Calculated properties

HSE06 on r2SCAN geometries predicts that a Zn atom (bonded to 4 O at 1.92 to 2.04 Å) (the lower in coupling of 2 such) in a-InZnO (In:Zn = 1:2) (defect-free, quenched sample 7) (remark: such values missed their lab check; a learned potential made the glass) has a quadrupole coupling C_Q of ⁶⁷Zn of 9.5 MHz.
r²SCAN predicts that a Zn atom (bonded to 5 O; 2.92 Å from the defect) at interstitial H (charge -1; as a hydroxyl; nearest metals Zn at 2.4 Å, Zn at 2.9 Å, In at 2.9 Å, Zn at 2.9 Å and In at 3.0 Å) in a-InZnO (In:Zn = 1:3) (remark: such values missed their lab check; a learned potential made the glass; it may ionize in a larger cell; metals trap two of the electrons, and in HSE06 such forms are almost never as stable as charge +1; includes a lasting rearrangement of the glass) has a quadrupole coupling C_Q of ⁶⁷Zn of 20.4 MHz and a field-gradient asymmetry η of 0.56.
HSE06 on r2SCAN geometries gives a Zn atom (neighbours O at 1.97, 1.98 and 2.00 Å; H at 1.68 Å; nearest metal Ga at 3.12 Å; 1.68 Å from the defect) at an O vacancy holding one H (charge +1; as H on metal; the missing O was bonded to 1 Ga and 3 Zn; nearest metals Zn at 1.7 Å, Zn at 2.1 Å, Zn at 2.2 Å, Ga at 3.0 Å and Zn at 3.4 Å) in amorphous Ga-Zn oxide (Ga:Zn = 1:5) (remark: such values missed their lab check; a learned potential made the glass) a quadrupole coupling C_Q of ⁶⁷Zn of -4.1 MHz and a field-gradient asymmetry η of 0.62.
r²SCAN predicts that a Zn atom (bonded to 4 O at 1.96 to 2.07 Å) (the higher in coupling of 2 such) in amorphous indium gallium zinc oxide with an atomic ratio of In:Ga:Zn = 1:3:6 (defect-free, quenched sample 8) (remark: such values missed their lab check; a learned potential made the glass) has a quadrupole coupling C_Q of ⁶⁷Zn of 16.1 MHz and a field-gradient asymmetry η of 0.77.
LAK on r2SCAN geometries gives a Zn atom (bonded to 4 O; to 5 O without the defect; 2.50 Å from the defect) at an O vacancy holding one H (charge -1; as H on metal; the missing O was bonded to 1 Ga and 3 Zn; nearest metals Ga at 1.8 Å, Zn at 1.9 Å, Zn at 2.5 Å, Zn at 2.9 Å and Zn at 3.3 Å) in amorphous In-Ga-Zn oxide (In:Ga:Zn = 2:1:3) (remark: such values missed their lab check; a learned potential made the glass; it may ionize in a larger cell; metals trap two of the electrons, and in HSE06 such forms are almost never as stable as charge +1) a quadrupole coupling C_Q of ⁶⁷Zn of -16.7 MHz.
r²SCAN gives a Zn atom (bonded to 4 O at 1.96 to 2.06 Å) (the lower in coupling of 2 such) in a-InZnO (In:Zn = 1:5) (defect-free, quenched sample 4) (remark: such values missed their lab check; a learned potential made the glass) a quadrupole coupling C_Q of ⁶⁷Zn of 34.2 MHz and a field-gradient asymmetry η of 0.18.
HSE06 on r2SCAN geometries gives a Zn atom (bonded to 5 O; 3.91 Å from the defect) at an O vacancy holding one H (charge -1; as H on metal; the missing O was bonded to 2 Ga and 2 Zn; nearest metals Ga at 1.7 Å, Zn at 2.1 Å, Ga at 2.3 Å, Zn at 2.4 Å and Zn at 2.8 Å) in amorphous Ga-Zn oxide (Ga:Zn = 1:1) (remark: such values missed their lab check; a learned potential made the glass; it may ionize in a larger cell; metals trap two of the electrons) a quadrupole coupling C_Q of ⁶⁷Zn of 13.1 MHz.
r²SCAN gives a Zn atom (bonded to 4 O at 1.91 to 2.07 Å) in a-GaZnO (Ga:Zn = 1:2) (defect-free, quenched sample 3) (remark: such values missed their lab check; a learned potential made the glass; the sign means little, as η is near 1) a quadrupole coupling C_Q of ⁶⁷Zn of 24.1 MHz and a field-gradient asymmetry η of 1.